DFT results

DFT (r2SCAN) gives Cs₂H(SH) [Amm2] a net moment of 0.0 μB per atom. DFT (PBEsol) predicts that RhIrBeSi [F-43m] has a net moment of 0.0 μB per atom. r2SCAN+rVV10 gives KLiBeF₄ [P6₃] a net moment of 0.0 μB per atom. r2SCAN+D4 predicts that ZnW₂O₅Cl₄ [I-4m2] has a net moment of 0.0 μB per atom.